Simulation summary

formula; system; method; remark; log10 of the W(110)/Si3N4 uptake rate ratio at 150 °C; log10 of the W(110)/Si3N4 uptake rate ratio at 250 °C; log10 of the W(110)/Si3N4 uptake rate ratio at 350 °C
uncovered W(110) vs. NH2/NH-terminated amorphous Si3N4 (4.3 and 4.3 per nm² respectively); "initial uptake of SiH3(NSi2H6) after the inhibitor (dimethylamino)trimethylsilane (100 Pa; a full layer wherever it stays), p_precursor = 10 Pa"; transition-state theory on rev-vdW-DF2//r2SCAN+rVV10 (no better than guessing on published processes); "this method missed its lab check on sticking probabilities; first steps on ideal surfaces, not a film's selectivity; one patch of a glass that a learned potential made; the slab has a lower form; this approach missed its lab check on selectivity; uptake on Si3N4 may be too low; uptake on W(110) may be too high"; 9.9; 9.0; 8.4